First-principles data

compound & space group & method & remark & result \\
\hline
Ba₆Cu₂AuBi₃ intermetallic & Immm & r2SCAN & - & formation energy -0.7 eV per atom \\
TaRh2Ni & P4/mmm & rSCAN & doubtful: it includes the strain energy of another functional's geometry & formation energy -0.5 eV per atom \\
HgZn₅Se₂Te₄ & P3m1 & r2SCAN & - & calculated band gap 0.7 eV \\
BaPt₃Ni₂ intermetallic & P6/mmm & OFR2 & - & volume 17 Å³ per atom \\